First-principles data

HSE06+D3(BJ) predicts that elemental selenium [R-3m] (at 1.5 GPa) has a theoretical band gap of 0.00 eV. Experiment gives Se (hexagonal tellurium structure) at ambient pressure a band gap of 1.8 eV (298 K). DSH gives MnH12TeO9 [R3] (at 3 GPa) a theoretical band gap of 7.68 eV. SevenNet-l3i5 (machine-learned potential) gives In3Pd2Ni [P3m1] a formation energy from the elements of -0.10 eV/atom. MS1 gives niobium oxide tribromide [Aem2] (on the lattice of VOBr3) a theoretical band gap of 1.84 eV. M06-SX predicts that RhTa [P2_1/m] has a theoretical band gap of 0.00 eV. In the lab, RhTa (phase not stated) shows a band gap of 0 eV (a metal, no gap). HSE06 predicts that Rb2GeBr2I2 [I4/mmm] has a bulk modulus B0 of 15 GPa. OFR2 gives Ti2WRu3Si3 [Amm2] (on the lattice of Zr2WRu3Si3) a near-Fermi-level density of states (DOS, window half-width ≈ 0.2 eV) of 0.705 states/eV per atom. SOGGA predicts that C20H16Br4FeS8Se8 [P-1] (+1% uniaxial strain along [010], other dimensions held) has a net spin moment of 0.08 μB per atom. r2SCAN predicts that Zr5BSn3 [P63/mcm] (-1% uniaxial strain along [1-100]) has an atomic volume of 20.4 A^3/atom. PBEsol+D3 predicts that Zn3CdS2Se2 [Cmm2] has a theoretical minimum direct band gap of 1.206 eV. r2SCAN predicts that Fe2Si8As3P5 [P1] (P1 order with 42% unlike pairs) has an E_rel (reference: P1 ordering, 58% unlike pairs) of 0.050 meV atom⁻¹. LDA predicts that γ-InSe [R3m] (-2% uniaxial strain along [1-100]) has a theoretical minimum direct band gap of 0.355 eV. In experiments on unstrained InSe (rhombohedral, R3m), the smallest direct gap is 1.35 eV. rVV10 predicts that C5H9NSe3S [P1] (remark: without LO-TO splitting) has a highest optical phonon frequency at Γ of 3114 1/cm. B3LYP gives In2SeS [P-6m2] (+2% biaxial strain in the (0001) plane) a theoretical band gap of 1.21 eV. PBEsol predicts that tantalum monophosphide [I4_1md] (+3% biaxial strain in the (100) plane, other dimensions held) has an E_strained − E_unstrained of 38.52 meV atom⁻¹ and a mean in-plane normal stress in the tension-positive convention of 12.65 GPa. PBEsol gives Au4Zr [I4/m] a lowest Γ-point phonon frequency excluding acoustic modes (imaginary reported as negative) of 80.01 1/cm.